HCHO adsorbed on a bare anatase TiO$_2$(101) slab, coverage 0.86 per nm², intact by ωB97M-V//r2SCAN+rVV10 → electronic adsorption energy ΔE$_{ads}$, exothermic negative -0.94 eV
Ni(EtCp)2 adsorbed on hydroxylated α-Al2O3(0001), with 15.3 bridging OH per nm², coverage 0.73 per nm², intact by rev-vdW-DF2//r2SCAN+rVV10 (remark: not checked against measurements) → electronic adsorption energy ΔE$_{ads}$, exothermic negative -0.87 eV